Relaxed structures from a DFT study of atomic H adsorbed on Al/Ir-terminated IrAl(110) precovered with 7.8 Cl per nm²

They can include metastable forms and reference structures, such as a clean host or a free molecule. Learned potentials proposed many of the starting structures, and made any amorphous part.

A slab (Al32Cl8HIr32), relaxed in rev-vdW-DF2 with the first 32 atoms held:
73
Lattice="10.4141 0 0 -3.4714 9.8185 0 0 0 22.5" pbc="T T F"
Ir 0.868 1.227 6
Al 3.471 1.227 6
Ir 6.075 1.227 6
Al 8.678 1.227 6
Al 0 3.682 6
Ir 2.603 3.682 6
Al 5.207 3.682 6
Ir 7.81 3.682 6
Ir -0.868 6.136 6
Al 1.736 6.136 6
Ir 4.339 6.136 6
Al 6.943 6.136 6
Al -1.736 8.591 6
Ir 0.868 8.591 6
Al 3.471 8.591 6
Ir 6.075 8.591 6
Al 0 0 8.126
Ir 2.603 0 8.126
Al 5.207 0 8.126
Ir 7.81 0 8.126
Ir -0.868 2.455 8.126
Al 1.736 2.455 8.126
Ir 4.339 2.455 8.126
Al 6.943 2.455 8.126
Al -1.736 4.909 8.126
Ir 0.868 4.909 8.126
Al 3.471 4.909 8.126
Ir 6.075 4.909 8.126
Ir -2.603 7.364 8.126
Al 0 7.364 8.126
Ir 2.603 7.364 8.126
Al 5.207 7.364 8.126
Ir 0.894 1.202 10.24
Al 3.481 1.234 10.238
Ir 6.067 1.234 10.225
Al 8.68 1.223 10.235
Al -0.004 3.687 10.239
Ir 2.597 3.695 10.211
Al 5.207 3.68 10.237
Ir 7.825 3.672 10.229
Ir -0.876 6.136 10.221
Al 1.74 6.136 10.235
Ir 4.355 6.123 10.212
Al 6.947 6.129 10.239
Al -1.747 8.579 10.243
Al 3.467 8.586 10.226
Ir 6.071 8.597 10.226
Ir 0.847 8.602 10.264
Ir 4.444 2.388 12.233
Ir 9.466 2.5 12.227
Ir 0.976 4.849 12.239
Ir 5.968 4.971 12.228
Ir -2.5 7.273 12.235
Ir 2.552 7.4 12.227
Ir 4.431 9.735 12.218
Ir 2.534 0.045 12.297
Al 1.768 2.5 12.417
Al 0.011 7.299 12.538
Al 5.273 0.014 12.578
Al 6.958 2.455 12.629
Al 5.222 7.357 12.578
Al -1.727 4.886 12.737
Al 6.896 9.784 12.696
Al 3.479 4.905 12.788
H 1.703 0.76 13.502
Cl 6.912 0.62 14.422
Cl 6.959 4.295 14.447
Cl 6.935 7.984 14.441
Cl 0.202 8.955 14.361
Cl -0.226 1.74 14.469
Cl 3.516 3.124 14.455
Cl -0.043 5.362 14.468
Cl 3.416 6.699 14.489

A slab (Al32Cl8HIr32), relaxed in rev-vdW-DF2 with the first 32 atoms held:
73
Lattice="10.4141 0 0 -3.4714 9.8185 0 0 0 22.5" pbc="T T F"
Ir 0.868 1.227 6
Al 3.471 1.227 6
Ir 6.075 1.227 6
Al 8.678 1.227 6
Al 0 3.682 6
Ir 2.603 3.682 6
Al 5.207 3.682 6
Ir 7.81 3.682 6
Ir -0.868 6.136 6
Al 1.736 6.136 6
Ir 4.339 6.136 6
Al 6.943 6.136 6
Al -1.736 8.591 6
Ir 0.868 8.591 6
Al 3.471 8.591 6
Ir 6.075 8.591 6
Al 0 0 8.126
Ir 2.603 0 8.126
Al 5.207 0 8.126
Ir 7.81 0 8.126
Ir -0.868 2.455 8.126
Al 1.736 2.455 8.126
Ir 4.339 2.455 8.126
Al 6.943 2.455 8.126
Al -1.736 4.909 8.126
Ir 0.868 4.909 8.126
Al 3.471 4.909 8.126
Ir 6.075 4.909 8.126
Ir -2.603 7.364 8.126
Al 0 7.364 8.126
Ir 2.603 7.364 8.126
Al 5.207 7.364 8.126
Ir 0.862 1.232 10.229
Al 3.468 1.234 10.225
Ir 6.079 1.218 10.223
Al 8.673 1.23 10.231
Al -0.006 3.68 10.244
Ir 2.606 3.678 10.223
Al 5.206 3.683 10.237
Ir 7.805 3.687 10.218
Ir -0.86 6.133 10.225
Al 1.745 6.124 10.23
Ir 4.339 6.141 10.225
Al 6.956 6.13 10.238
Ir 0.842 8.614 10.239
Al 3.472 8.59 10.226
Ir 6.1 8.572 10.241
Al -1.742 8.591 10.256
Ir 7.701 0.061 12.214
Ir -0.787 2.388 12.239
Ir 4.226 2.521 12.218
Ir 6.192 4.833 12.223
Ir 0.767 4.96 12.241
Ir 2.719 7.292 12.209
Ir 7.712 7.38 12.311
Ir -0.79 9.803 12.307
Al 0.118 7.348 12.418
Al 6.876 9.808 12.492
Al 6.933 2.444 12.62
Al 5.217 0.015 12.684
Al 1.72 2.49 12.727
Al 3.472 4.909 12.679
Al 5.197 7.35 12.661
Al -1.721 4.872 12.85
H -1.366 8.384 13.113
Cl 5.271 1.855 14.432
Cl 5.122 5.481 14.431
Cl 1.698 8.033 14.401
Cl 5.248 9.149 14.41
Cl 1.89 0.918 14.511
Cl 8.727 2.997 14.494
Cl 1.736 4.39 14.474
Cl -2.03 6.431 14.587

A slab (Al32Cl8Ir32), relaxed in rev-vdW-DF2 with the first 32 atoms held:
72
Lattice="10.4141 0 0 -3.4714 9.8185 0 0 0 22.5" pbc="T T F"
Ir 0.868 1.227 6
Al 3.471 1.227 6
Ir 6.075 1.227 6
Al 8.678 1.227 6
Al 0 3.682 6
Ir 2.603 3.682 6
Al 5.207 3.682 6
Ir 7.81 3.682 6
Ir -0.868 6.136 6
Al 1.736 6.136 6
Ir 4.339 6.136 6
Al 6.943 6.136 6
Al -1.736 8.591 6
Ir 0.868 8.591 6
Al 3.471 8.591 6
Ir 6.075 8.591 6
Al 0 0 8.126
Ir 2.603 0 8.126
Al 5.207 0 8.126
Ir 7.81 0 8.126
Ir -0.868 2.455 8.126
Al 1.736 2.455 8.126
Ir 4.339 2.455 8.126
Al 6.943 2.455 8.126
Al -1.736 4.909 8.126
Ir 0.868 4.909 8.126
Al 3.471 4.909 8.126
Ir 6.075 4.909 8.126
Ir -2.603 7.364 8.126
Al 0 7.364 8.126
Ir 2.603 7.364 8.126
Al 5.207 7.364 8.126
Ir 0.88 1.22 10.226
Al 3.471 1.228 10.238
Ir 6.064 1.236 10.226
Al 8.678 1.227 10.237
Al 0 3.681 10.236
Ir 2.592 3.689 10.226
Al 5.208 3.682 10.237
Ir 7.822 3.674 10.225
Ir -0.879 6.145 10.225
Al 1.735 6.136 10.238
Ir 4.351 6.129 10.226
Al 6.943 6.137 10.237
Al -1.735 8.592 10.237
Ir 0.88 8.583 10.226
Al 3.472 8.591 10.237
Ir 6.064 8.599 10.226
Ir 2.508 0.069 12.228
Ir 4.436 2.387 12.229
Ir 9.45 2.523 12.227
Ir 0.964 4.84 12.228
Ir 5.98 4.978 12.228
Ir -2.506 7.296 12.227
Ir 2.507 7.432 12.229
Ir 4.435 9.75 12.228
Al 0 0.001 12.625
Al 5.207 0 12.626
Al 1.736 2.455 12.648
Al 6.944 2.455 12.647
Al -1.735 4.909 12.632
Al 3.472 4.91 12.628
Al 0 7.363 12.649
Al 5.209 7.364 12.649
Cl 6.92 0.636 14.435
Cl 0.029 1.829 14.434
Cl 3.446 3.084 14.436
Cl 6.967 4.276 14.436
Cl -0.022 5.543 14.437
Cl 3.5 6.734 14.435
Cl 6.915 7.991 14.434
Cl 0.022 9.18 14.435
